First-principles data

r2SCAN meta-GGA run on Ge1 Mg2 Ni2 [Immm] (remark: metallic, and in good metals electrons carry most of the heat) finished: ratio of bulk modulus to shear modulus = 1.85, longitudinal sound velocity = 5.67 km/s, S-wave velocity VS = 3.18 km/s, mean sound velocity vm = 3.54 km/s, T_Debye = 426 K, minimum lattice thermal conductivity = 1.1 W/(m K)
r²SCAN+rVV10 run on Ga2 Mg1 Te4 [P-42m] finished: electron DOS effective mass = 0.21 mₑ, effective density of states in the conduction band at 300 K = 2.4e+18 cm^-3, energy separation to the next conduction band = 0.00 eV, hole effective mass mh* = 0.72 mₑ, effective hole mass for density of states calculations = 3.0 mₑ, effective density of states in the valence band at 300 K = 1.3e+20 cm^-3
HSE06 hybrid DFT run on HoTm5N6 [C2/m] (remark: 4f levels left out) finished: calculated Eg (direct) = 1.53 eV
r²SCAN+U+rVV10 run on Co1 F12 P2 [P-1] finished: cell volume per atom = 10.9 Å3/atom